{"compound": "the gas-phase dissociative electron attachment e⁻ + MoCl5(NH2) → MoCl4(NH2)⁻ + Cl", "method": "PBE0-D3(BJ)//ωB97X-D3(BJ)", "remark": "not checked against measurements", "E_th (thermochemical, 0 K) [eV]": -2.52}